Crystal & Case & Functional & Remark & C_Q (e²qQ/h) of ¹⁷O [MHz] & EFG asymmetry parameter η \\
\hline
InGaZnO$_4$ (amorphous, quench rate = 270 K/ps) & O atom (bonded to 2 In and 1 Ga; 3.69 Å from the defect) at interstitial H (charge -1; as a hydroxyl; nearest metals Zn at 2.4 Å, Ga at 2.4 Å, Ga at 2.8 Å, Ga at 3.4 Å and Ga at 3.6 Å) & DFT-r2SCAN & such values missed their lab check; a learned potential made the glass; metals trap two of the electrons, and in HSE06 such forms are almost never as stable as charge +1; includes a lasting rearrangement of the glass; the sign means little, as η is near 1 & -4.61 & 0.94 \\